HSE06 hybrid DFT gives (SF3)(BF4) (trifluorosulfonium tetrafluoroborate) (I23) a computed least direct gap of 7.87 eV.